Relaxed structures from a DFT study of these cases:
- Sn on Ga's site with added H near the interface of amorphous Al2O3 on amorphous InGaZnO4
- Sn on Ga's site near the interface of amorphous Al2O3 on amorphous InGaZnO4

They can include metastable forms and reference structures, such as a clean host or a free molecule. Learned potentials proposed many of the starting structures, and made any amorphous part.

A periodic cell (Al52Ga19HIn20O158SnZn20, charge +1, net moment 1 μB), relaxed in HSE06:
271
Lattice="11 0 0 0 11 0 0 0 25.6374" pbc="T T T"
O 7.705 9.338 0.096
Ga 8.286 3.759 0.211
O 0.266 9.889 0.233
In 2.599 3.921 0.515
Zn 3.542 0.502 0.601
O 5.711 7.189 0.647
O 9.031 5.268 0.991
O 5.846 3.205 1.114
Ga 5.692 5.307 1.068
In 0.005 6.094 1.124
In 3.599 7.505 1.075
O 1.42 7.695 1.107
In 9.426 8.998 1.139
O 3.846 5.383 1.286
H 8.022 1.386 1.64
O 3.093 2.149 1.646
O 8.955 2.655 1.598
Zn 10.896 2.847 1.631
O 3.43 9.819 1.621
O 7.297 0.686 1.66
O 0.329 0.931 1.718
Zn 1.526 9.609 1.781
O 0.9 4.4 2.169
Sn 5.715 1.727 2.396
O 9.745 7.376 2.511
O 6.413 5.557 2.848
Zn 8.468 5.7 2.84
O 9.043 10.159 2.87
O 4.326 7.663 3.11
Ga 10.503 0.194 3.178
Ga 2.846 1.947 3.462
O 0.591 9.628 3.499
Zn 8.772 2.775 3.569
In 4.2 9.776 3.605
O 1.168 6.637 3.704
O 7.067 1.898 3.911
O 4.593 2.616 3.894
Ga 10.836 7.888 3.927
Zn 5.058 4.624 4.003
Ga 1.346 4.784 3.965
O 6.169 9.498 4.128
O 2.891 0.292 4.217
O 9.209 4.502 4.221
O 1.607 2.907 4.341
In 6.118 7.386 4.253
O 10.038 1.445 4.414
Zn 2.974 6.998 4.356
In 7.706 10.869 4.466
O 3.231 5.058 4.56
O 7.934 6.976 5.091
Zn 1.619 10.03 5.114
O 3.061 8.747 5.205
Ga 5.753 2.304 5.518
O 6.197 4.126 5.539
Zn 0.081 2.695 5.657
O 10.733 8.042 5.719
O 0.814 4.777 5.853
In 8.233 5.037 5.936
O 8.936 10.134 5.953
O 6.653 0.822 6.109
O 5.113 6.79 6.063
In 2.757 3.909 6.33
O 4.144 2.222 6.558
Zn 0.338 6.438 6.677
In 8.785 8.191 6.722
O 1 10.623 6.838
In 3.994 8.204 7.019
Zn 2.798 0.811 7.098
O 1.479 2.425 7.172
O 9.742 2.433 7.162
In 9.967 0.328 7.273
Zn 5.63 5.311 7.361
O 9.457 6.229 7.361
O 4.237 10.291 7.388
O 1.861 7.526 7.615
O 7.464 4.42 7.778
O 7.043 8.75 7.85
O 3.96 4.429 7.947
Ga 0.948 9.112 7.919
In 6.42 10.781 7.856
Ga 4.365 2.669 8.518
O 10.21 8.891 8.492
O 8.367 0.35 8.628
In 8.049 2.554 8.562
O 6.045 1.894 8.671
In 0.249 3.015 8.782
Zn 8.576 5.519 9.001
O 3.312 1.115 9.095
O 4.247 8.248 9.121
O 5.91 6.033 9.269
Ga 3.895 10.142 9.283
O 10.887 0.965 9.352
O 1.999 9.662 9.393
O 9.472 3.825 9.637
Zn 2.268 7.498 9.612
In 6.336 8.063 9.677
Zn 1.621 0.472 10.01
O 1.625 3.896 10.019
O 5.651 10.401 9.952
Ga 9.993 7.957 10.118
O 8.337 7.069 10.218
O 4.477 3.386 10.361
Ga 4.704 5.243 10.382
O 0.471 6.938 10.426
In 9.33 0.251 10.593
Zn 5.994 1.406 10.59
O 7.924 1.806 10.739
O 3.2 6.345 10.81
Ga 2.822 3.003 11.175
O 9.74 9.368 11.331
O 2.076 1.396 11.602
In 1.202 5.341 11.639
In 9.156 3.126 11.71
O 3.433 9.324 11.827
O 5.42 5.891 12.036
Zn 7.505 6.383 12.001
Ga 4.235 7.48 11.995
O 5.942 8.408 11.989
O 5.189 1.223 12.296
O 10.96 3.704 12.312
Zn 5.078 10.306 12.297
O 10.083 1.033 12.512
O 8.096 4.669 12.491
O 2.809 4.188 12.55
Ga 0.892 1.247 12.972
Ga 9.816 8.921 13.139
O 8.313 7.78 13.275
Ga 2.311 9.115 13.302
Zn 4.337 4.848 13.445
O 0.558 8.285 13.435
O 3.254 7.358 13.518
Ga 5.955 2.021 13.713
O 0.598 5.63 13.669
O 7.815 2.209 13.804
Ga 6.697 8.456 13.819
O 1.523 10.755 13.847
O 5.874 3.822 14.039
Al 0.057 4.019 14.112
Al 7.726 4.093 14.111
O 6.277 10.21 14.068
O 0.824 2.417 14.341
O 9.518 9.993 14.6
Al 0.651 7.005 14.675
In 9.295 1.094 14.803
O 9.417 3.858 14.871
O 7.439 5.606 15.08
O 3.101 9.254 15.091
O 5.723 7.626 15.241
O 4.117 5.708 15.338
Al 3.637 7.529 15.326
O 5.33 1.46 15.396
O 10.2 7.279 15.625
Al 1.926 10.464 15.592
Al 6.187 10.939 15.676
O 3.058 3.399 15.783
O 1.976 6.793 15.767
Al 5.804 5.727 15.854
O 0.678 4.265 16.026
Al 1.385 2.521 16.064
Al 2.458 5.056 16.062
Al 8.637 6.524 16.052
Al 9.824 9.017 16.095
O 7.823 0.332 16.233
O 2.225 1.005 16.288
O 8.169 8.277 16.347
O 0.476 9.698 16.348
Al 4.589 2.782 16.397
O 10.488 1.89 16.487
Al 9.775 3.587 16.675
O 5.719 4.133 16.79
O 5.529 9.768 16.798
Al 6.502 8.238 16.945
O 8.048 2.844 17.249
O 8.916 5.177 17.204
O 3.954 7.69 17.282
O 6.634 6.417 17.387
Al 7.258 4.365 17.626
O 2.731 10.2 17.71
Al 7.877 1.184 17.779
O 2.517 5.22 17.833
Al 4.18 9.335 17.837
O 4.274 1.961 17.91
O 1.522 2.599 18.031
Al 2.625 1.076 18.122
Al 0.992 9.621 18.054
Al 2.708 6.896 18.294
O 10.317 3.545 18.479
O 1.363 7.985 18.534
O 10.162 9.125 18.491
O 6.464 0.56 18.648
Al 10.866 1.811 18.615
Al 1.141 4.329 18.608
O 6.73 8.525 18.722
O 0.846 0.231 18.814
O 9.3 0.842 18.755
O 0.115 5.785 18.834
Al 9.458 5.093 19.172
Al 7.199 6.814 19.153
Al 10.692 7.472 19.234
O 7.459 4.784 19.332
O 8.94 6.872 19.315
Al 5.096 1.542 19.451
O 4.542 9.383 19.624
Al 9.459 10.316 19.622
Al 6.366 10.001 19.79
O 3.332 0.922 19.867
O 3.446 6.775 19.909
O 1.867 4.281 20.308
O 5.936 6.421 20.349
O 0.434 1.94 20.426
O 5.963 2.844 20.408
O 7.981 10.195 20.502
Al 0.938 0.221 20.696
Al 4.828 7.796 20.714
Al 6.136 4.652 20.757
O 2.045 9.789 20.828
O 5.566 0.396 20.89
O 9.803 4.747 20.894
Al 3.721 10.5 20.904
Al 2.94 5.511 21.02
O 0.117 7.508 20.957
O 10.425 10.367 21.051
Al 1.291 3.036 21.429
O 6.176 8.814 21.449
O 4.353 4.601 21.615
Al 1.658 8.199 21.74
Al 6.59 1.723 21.766
Al 0.071 5.824 21.766
O 3.6 8.258 21.989
O 8.273 2.377 22.136
O 1.825 6.316 22.125
Al 7.583 9.617 22.119
Al 8.887 4.301 22.334
O 7.177 4.869 22.266
O 0.945 0.483 22.517
O 2.662 2.461 22.466
O 0.473 4.021 22.606
O 3.798 10.935 22.713
Al 10.586 10.227 22.838
Al 4.104 3.384 22.875
O 6.963 0.07 23.044
O 9.78 5.981 23.02
O 9.053 9.077 22.965
O 5.582 2.433 23.061
Al 2.416 0.869 23.274
O 0.758 8.864 23.254
O 5.012 6.456 23.611
Al 4.123 7.914 23.616
Al 5.277 10.806 23.641
Al 8.819 1.855 23.725
Al 6.553 5.754 23.666
Al 9.277 7.473 23.758
O 9.362 3.61 24.103
O 7.575 7.129 24.13
O 9.953 0.541 24.155
O 5.352 9.126 24.234
Al 0.15 3.931 24.296
O 4.034 3.464 24.649
O 2.832 8.077 24.768
O 2.118 0.544 24.941
O 7.533 2.097 24.928
Al 5.714 2.686 24.929
Al 1.036 8.385 24.989
O 5.211 0.811 25.14
O 6.666 4.626 25.071
Al 6.557 8.17 25.142
O 1.065 5.102 25.205
O 10.292 7.63 25.214
O 0.499 2.549 25.332
Zn 7.211 0.165 25.463
Al 0.404 0.719 25.492

A periodic cell (Al52Ga19HIn20O158SnZn20), relaxed in HSE06:
271
Lattice="11 0 0 0 11 0 0 0 25.6374" pbc="T T T"
Zn 7.43 0.29 0.187
Ga 8.305 3.742 0.258
O 7.599 9.419 0.333
O 0.386 9.921 0.252
Zn 3.447 0.49 0.513
In 2.627 3.952 0.548
O 9.489 0.487 0.603
O 5.704 7.181 0.643
O 9.042 5.277 1.013
Ga 5.719 5.293 1.083
In 10.992 6.127 1.101
In 3.607 7.513 1.08
O 1.437 7.682 1.089
H 9.272 1.295 1.16
O 5.87 3.173 1.151
In 9.48 9.2 1.176
O 3.873 5.393 1.308
O 3.127 2.156 1.615
O 3.393 9.831 1.602
O 9.029 2.695 1.674
Zn 10.967 2.841 1.693
Zn 1.512 9.599 1.855
O 0.96 4.433 2.162
O 0.7 1.113 2.384
Sn 5.536 1.608 2.384
O 9.732 7.45 2.497
O 6.435 5.559 2.855
Zn 8.493 5.706 2.873
O 8.987 10.318 2.939
O 4.322 7.682 3.098
Ga 2.359 1.728 3.251
Ga 10.495 0.212 3.439
Zn 8.707 2.736 3.619
O 0.538 9.59 3.551
In 4.214 9.802 3.569
O 7.123 1.712 3.714
O 1.169 6.652 3.701
O 4.612 2.574 3.896
Zn 5.067 4.518 3.926
Ga 1.416 4.809 3.952
Ga 10.804 7.855 3.955
O 2.871 0.271 4.237
O 9.229 4.451 4.246
O 6.119 9.419 4.22
Zn 2.982 7.013 4.349
In 6.091 7.319 4.28
O 1.642 2.953 4.393
O 3.277 5.09 4.546
In 7.609 10.806 4.496
O 10.011 1.391 4.763
O 7.934 6.93 5.104
Zn 1.638 9.99 5.145
O 3.079 8.738 5.212
Ga 5.68 2.29 5.47
O 6.237 4.085 5.501
Zn 0.078 2.894 5.691
O 10.709 8.026 5.745
O 0.865 4.835 5.86
In 8.229 4.996 5.959
O 8.863 10.071 5.952
O 6.661 0.881 6.1
O 5.118 6.793 6.115
In 2.798 3.882 6.28
O 4.142 2.207 6.593
Zn 0.353 6.459 6.725
In 8.776 8.161 6.762
O 0.94 10.651 6.828
In 9.91 0.501 6.979
In 3.983 8.222 7.031
Zn 2.757 0.839 7.099
O 1.476 2.465 7.198
O 9.734 2.606 7.203
Zn 5.624 5.325 7.378
O 9.46 6.2 7.388
O 4.242 10.313 7.385
O 1.831 7.591 7.646
O 7.422 4.443 7.812
In 6.444 10.807 7.841
O 3.965 4.429 7.939
O 7.044 8.771 7.883
Ga 0.886 9.174 7.96
O 8.43 0.415 8.517
Ga 4.373 2.677 8.522
O 10.177 8.856 8.546
In 8.045 2.584 8.588
O 6.05 1.893 8.698
In 0.24 3.058 8.809
Zn 8.557 5.527 9.027
O 3.322 1.125 9.105
O 4.229 8.278 9.135
O 5.9 6.066 9.294
Ga 3.896 10.174 9.269
O 10.914 1.04 9.401
O 1.986 9.705 9.404
Zn 2.261 7.537 9.628
O 9.445 3.847 9.695
In 6.32 8.092 9.698
Zn 1.632 0.517 10.022
O 1.624 3.93 10.045
O 5.662 10.402 9.955
Ga 9.984 7.946 10.165
O 8.325 7.067 10.255
O 4.476 3.405 10.37
Ga 4.698 5.257 10.387
In 9.364 0.225 10.508
O 0.479 6.956 10.476
Zn 6.01 1.381 10.6
O 7.945 1.749 10.743
O 3.202 6.362 10.814
Ga 2.825 3.029 11.186
O 9.726 9.378 11.36
O 2.107 1.418 11.627
In 9.158 3.083 11.734
In 1.198 5.353 11.661
O 3.438 9.317 11.834
Zn 7.511 6.364 12.009
Ga 4.236 7.479 12.003
O 5.943 8.409 12.005
O 5.421 5.891 12.053
O 5.2 1.218 12.305
O 10.957 3.705 12.331
Zn 5.079 10.302 12.305
O 10.087 1.021 12.54
O 8.091 4.643 12.498
O 2.807 4.204 12.572
Ga 0.896 1.26 12.969
Ga 9.815 8.94 13.176
O 8.326 7.77 13.297
Ga 2.311 9.108 13.296
O 0.56 8.292 13.45
Zn 4.345 4.85 13.453
O 3.249 7.346 13.523
Ga 5.962 2.015 13.722
O 0.589 5.641 13.689
O 7.821 2.205 13.818
Ga 6.707 8.449 13.826
O 1.546 10.762 13.829
O 5.874 3.814 14.06
Al 0.061 4.023 14.123
Al 7.73 4.085 14.122
O 6.29 10.205 14.072
O 0.83 2.421 14.349
Al 0.659 7.018 14.693
O 9.532 9.975 14.664
In 9.315 1.074 14.793
O 9.421 3.867 14.884
O 7.441 5.599 15.088
O 3.138 9.259 15.074
O 5.725 7.616 15.244
O 4.122 5.705 15.347
Al 3.649 7.528 15.325
O 5.33 1.451 15.401
Al 1.962 10.472 15.56
O 10.225 7.274 15.667
Al 6.196 10.933 15.677
O 3.068 3.402 15.787
O 1.991 6.798 15.779
Al 5.807 5.718 15.862
O 0.69 4.27 16.031
Al 8.657 6.516 16.039
Al 1.396 2.526 16.064
Al 2.465 5.057 16.071
O 7.824 0.346 16.227
Al 9.851 9.006 16.192
O 2.242 1.008 16.274
O 8.17 8.252 16.34
O 0.54 9.675 16.308
Al 4.595 2.779 16.397
O 10.497 1.895 16.492
Al 9.775 3.59 16.682
O 5.722 4.126 16.802
O 5.55 9.756 16.797
Al 6.515 8.222 16.943
O 8.917 5.182 17.212
O 8.049 2.857 17.256
O 3.965 7.684 17.291
O 6.623 6.402 17.403
Al 7.258 4.379 17.639
O 2.775 10.199 17.695
Al 7.875 1.195 17.768
O 2.527 5.215 17.844
Al 4.212 9.325 17.844
O 4.273 1.958 17.912
O 1.534 2.601 18.018
Al 1.048 9.61 18.001
Al 2.633 1.069 18.104
Al 2.718 6.891 18.302
O 10.14 9.109 18.346
O 10.32 3.541 18.483
O 1.363 7.981 18.518
O 6.468 0.569 18.638
Al 10.873 1.806 18.584
Al 1.147 4.32 18.616
O 0.87 0.222 18.738
O 9.311 0.832 18.715
O 6.758 8.525 18.714
O 0.118 5.776 18.818
Al 9.464 5.09 19.184
Al 7.211 6.814 19.159
Al 10.707 7.458 19.213
O 7.473 4.79 19.349
O 8.954 6.881 19.321
Al 5.091 1.545 19.448
Al 9.467 10.291 19.54
O 4.572 9.373 19.622
Al 6.386 10 19.782
O 3.31 0.905 19.871
O 3.433 6.775 19.927
O 1.851 4.268 20.324
O 5.937 6.425 20.343
O 0.452 1.914 20.379
O 5.94 2.856 20.408
O 8.015 10.203 20.472
Al 1.026 0.193 20.597
Al 4.842 7.796 20.725
Al 6.135 4.666 20.788
O 2.105 9.729 20.761
O 5.561 0.399 20.865
O 9.805 4.756 20.909
O 0.149 7.485 20.935
O 10.512 10.288 20.903
Al 3.757 10.489 20.919
Al 2.936 5.494 21.031
Al 1.276 2.998 21.435
O 6.204 8.83 21.432
O 4.358 4.607 21.624
Al 1.699 8.174 21.722
Al 6.563 1.73 21.762
Al 0.07 5.817 21.789
O 3.631 8.249 22.003
O 8.225 2.421 22.107
O 1.828 6.289 22.146
Al 7.608 9.642 22.099
Al 8.878 4.29 22.348
O 7.184 4.914 22.288
O 1.053 0.423 22.38
O 2.679 2.471 22.464
O 0.432 3.946 22.63
Al 10.634 10.191 22.677
O 3.861 10.934 22.734
Al 4.112 3.4 22.899
O 9.078 9.059 22.904
O 7.005 0.128 22.991
O 9.789 5.988 23.045
O 5.589 2.445 23.082
Al 2.444 0.859 23.242
O 0.789 8.859 23.222
O 5.043 6.464 23.602
Al 4.176 7.935 23.63
Al 8.732 1.79 23.667
Al 6.593 5.791 23.719
Al 5.352 10.84 23.694
O 9.987 0.534 23.776
Al 9.3 7.494 23.77
O 9.301 3.575 24.101
O 7.603 7.188 24.204
O 5.412 9.143 24.234
Al 0.096 3.84 24.325
O 4.041 3.49 24.667
O 2.869 8.103 24.762
O 1.994 0.608 24.88
O 7.527 2.05 25.001
Al 5.693 2.667 24.981
Al 1.074 8.425 24.986
O 6.7 4.633 25.102
O 5.194 0.83 25.163
O 1.03 5.013 25.212
O 10.305 7.713 25.218
Al 6.577 8.225 25.224
Al 0.143 0.658 25.285
O 0.312 2.457 25.401

A periodic cell (Al52Ga20In20O158Zn20), relaxed in r2SCAN:
270
Lattice="11 0 0 0 11 0 0 0 25.6374" pbc="T T T"
Ga 8.343 3.798 0.12
O 0.612 9.896 0.172
O 7.621 9.619 0.389
Zn 3.481 0.429 0.548
In 2.634 3.952 0.552
O 5.763 7.233 0.672
Zn 7.907 0.776 1.01
O 9.075 5.294 0.969
O 9.825 0.293 1.085
O 5.854 3.289 1.113
Ga 5.756 5.315 1.06
In 0.033 6.106 1.119
In 3.676 7.517 1.107
O 1.518 7.629 1.095
In 9.469 9.11 1.113
O 3.902 5.386 1.339
O 8.913 2.732 1.575
Zn 10.851 2.806 1.706
O 3.499 9.873 1.73
O 3.439 2.034 1.807
Zn 1.597 9.549 1.809
O 0.998 4.346 2.158
O 0.867 1.17 2.349
Ga 5.319 2.117 2.361
O 9.726 7.354 2.45
O 6.877 1.136 2.731
Zn 8.49 5.66 2.812
O 6.429 5.57 2.867
Ga 10.37 0.205 2.992
O 9.009 9.894 3.132
O 4.295 7.66 3.169
Ga 2.363 1.688 3.336
Zn 8.48 2.652 3.425
O 0.555 9.612 3.424
O 1.049 6.635 3.722
In 4.15 9.77 3.753
Ga 10.701 7.941 3.897
O 4.725 2.686 3.965
Zn 5.006 4.682 4.002
Ga 1.325 4.782 3.964
O 9.051 4.317 4.19
O 9.707 1.375 4.323
Zn 2.868 7.012 4.335
In 6.13 7.35 4.256
O 1.572 2.915 4.446
O 6.066 9.455 4.406
In 7.656 10.83 4.385
O 2.89 0.317 4.452
O 3.176 5.091 4.584
O 7.979 6.942 5.07
Zn 1.471 9.976 5.082
O 2.941 8.715 5.253
Zn 10.889 2.728 5.55
Ga 5.574 2.426 5.594
O 6.183 4.19 5.564
O 10.684 8.141 5.711
O 0.697 4.8 5.843
O 6.713 1.057 5.867
In 8.228 4.997 5.947
O 5.116 6.768 6.068
O 8.643 10.183 6.14
In 2.643 3.911 6.336
O 4.041 2.235 6.597
Zn 0.31 6.492 6.636
In 8.727 8.179 6.727
O 0.936 10.626 6.817
Zn 2.722 0.792 6.955
In 4.007 8.204 6.998
O 9.662 2.463 7.115
O 1.385 2.401 7.153
In 9.928 0.348 7.27
O 4.319 10.325 7.307
Zn 5.599 5.332 7.372
O 9.444 6.23 7.365
O 1.809 7.511 7.612
In 6.497 10.792 7.596
O 7.422 4.449 7.823
O 6.953 8.728 7.826
O 3.917 4.441 7.948
Ga 0.902 9.103 7.9
Ga 4.307 2.66 8.511
O 10.164 8.912 8.504
O 8.306 0.371 8.628
O 5.995 1.844 8.574
In 7.999 2.574 8.567
In 0.213 3.048 8.755
O 3.266 1.096 9.037
Zn 8.546 5.548 9.014
O 4.193 8.283 9.097
Ga 3.906 10.201 9.201
O 10.829 0.986 9.34
O 5.871 6.072 9.268
O 1.982 9.685 9.341
O 9.452 3.849 9.639
Zn 2.263 7.542 9.608
In 6.29 8.121 9.692
Zn 1.578 0.482 9.952
O 1.626 3.894 10.007
O 5.617 10.391 9.998
Ga 9.974 7.967 10.128
O 8.309 7.089 10.222
O 4.478 3.36 10.346
Ga 4.675 5.232 10.355
O 0.464 6.962 10.428
Zn 5.96 1.368 10.525
In 9.276 0.248 10.589
O 7.869 1.831 10.733
O 3.172 6.337 10.794
Ga 2.814 2.989 11.17
O 9.727 9.377 11.349
O 2.063 1.374 11.563
In 1.202 5.348 11.624
In 9.145 3.126 11.707
O 3.423 9.284 11.804
O 5.4 5.862 12.025
Zn 7.474 6.393 11.989
Ga 4.224 7.453 11.994
O 5.943 8.381 11.995
Zn 5.081 10.292 12.2
O 5.163 1.218 12.261
O 10.97 3.684 12.304
O 10.064 1.029 12.507
O 8.104 4.693 12.492
O 2.805 4.166 12.556
Ga 0.884 1.244 12.941
Ga 9.818 8.927 13.163
O 8.324 7.769 13.286
Ga 2.314 9.103 13.28
O 0.565 8.28 13.428
Zn 4.331 4.834 13.45
O 3.245 7.323 13.518
Ga 5.951 2.006 13.675
O 0.593 5.628 13.664
O 7.815 2.208 13.777
Ga 6.705 8.459 13.819
O 1.536 10.757 13.816
O 5.871 3.81 14.029
O 6.298 10.22 14.042
Al 0.065 4.01 14.107
Al 7.724 4.091 14.105
O 0.824 2.396 14.333
O 9.545 9.986 14.638
Al 0.668 7.004 14.672
In 9.315 1.097 14.794
O 9.421 3.839 14.869
O 7.445 5.604 15.076
O 3.134 9.257 15.063
O 5.727 7.627 15.241
O 4.132 5.703 15.344
Al 3.656 7.529 15.323
O 5.337 1.456 15.376
O 10.234 7.274 15.646
Al 1.958 10.471 15.553
Al 6.202 10.938 15.656
O 3.072 3.396 15.775
O 1.994 6.794 15.768
Al 5.817 5.729 15.865
O 0.692 4.262 16.013
Al 8.666 6.516 16.033
Al 1.4 2.513 16.06
Al 2.472 5.055 16.069
O 7.834 0.336 16.227
Al 9.859 9.014 16.162
O 2.251 0.999 16.278
O 8.185 8.263 16.333
O 0.537 9.686 16.325
Al 4.607 2.777 16.385
O 10.516 1.891 16.499
Al 9.788 3.588 16.686
O 5.737 4.127 16.793
O 5.556 9.769 16.794
Al 6.532 8.241 16.946
O 8.927 5.176 17.2
O 8.062 2.841 17.256
O 3.981 7.689 17.296
O 6.638 6.418 17.401
Al 7.274 4.364 17.643
O 2.785 10.197 17.715
Al 7.895 1.179 17.777
O 2.544 5.215 17.843
O 4.29 1.953 17.904
Al 4.229 9.332 17.864
O 1.55 2.599 18.03
Al 1.053 9.614 18.027
Al 2.649 1.062 18.121
Al 2.746 6.89 18.319
O 10.171 9.112 18.406
O 10.327 3.532 18.496
O 1.387 7.975 18.519
Al 10.892 1.804 18.621
Al 1.173 4.319 18.637
O 6.484 0.565 18.654
O 9.328 0.828 18.741
O 6.795 8.545 18.717
O 0.889 0.225 18.783
O 0.132 5.764 18.829
Al 9.479 5.074 19.224
Al 7.236 6.827 19.158
Al 10.73 7.452 19.226
O 8.975 6.871 19.337
O 7.493 4.784 19.351
Al 5.102 1.543 19.45
O 4.603 9.379 19.643
Al 9.499 10.295 19.594
Al 6.415 10.006 19.802
O 3.357 0.903 19.89
O 3.454 6.784 19.95
O 1.885 4.272 20.335
O 5.961 6.439 20.34
O 0.475 1.923 20.421
O 5.952 2.871 20.4
O 8.036 10.206 20.508
Al 1.036 0.206 20.665
Al 4.867 7.803 20.749
Al 6.159 4.686 20.796
O 2.123 9.757 20.799
O 5.602 0.405 20.898
O 9.818 4.724 20.948
O 0.184 7.479 20.94
O 10.52 10.323 20.983
Al 3.792 10.489 20.98
Al 2.963 5.498 21.056
Al 1.308 3.016 21.463
O 6.235 8.826 21.466
O 4.392 4.612 21.636
Al 6.559 1.763 21.738
Al 1.727 8.175 21.732
Al 0.088 5.817 21.831
O 3.666 8.304 22.014
Al 7.641 9.624 22.133
O 8.231 2.36 22.16
O 1.866 6.3 22.172
O 7.212 4.914 22.292
Al 8.88 4.2 22.38
O 1.068 0.434 22.475
O 2.719 2.475 22.461
O 0.484 3.971 22.659
Al 10.671 10.189 22.768
O 3.923 10.963 22.805
Al 4.138 3.413 22.919
O 9.118 9.066 22.927
O 7.111 0.162 23.053
O 5.605 2.424 23.106
O 9.823 6.034 23.062
O 0.836 8.83 23.225
Al 2.491 0.892 23.302
O 5.082 6.5 23.551
Al 4.257 7.994 23.636
Al 8.499 1.428 23.671
Al 6.646 5.863 23.709
Al 9.334 7.511 23.799
Al 5.421 10.91 23.822
O 9.963 0.446 23.971
O 9.311 3.654 24.105
Al 0.086 3.836 24.345
O 7.632 7.266 24.26
O 5.477 9.193 24.264
O 4.051 3.504 24.688
O 2.961 8.142 24.787
O 2.068 0.77 24.962
Al 5.713 2.642 25.011
Al 1.162 8.396 24.972
O 7.531 2.013 25.065
O 6.729 4.694 25.071
O 1.059 5.021 25.209
O 10.357 7.727 25.239
O 5.148 0.894 25.262
Al 6.658 8.362 25.315
Al 0.209 0.647 25.424
O 0.295 2.471 25.45
